Ca6Te2Se3 in C2/m, #12 / MS0 / formation enthalpy -1.8 eV per atom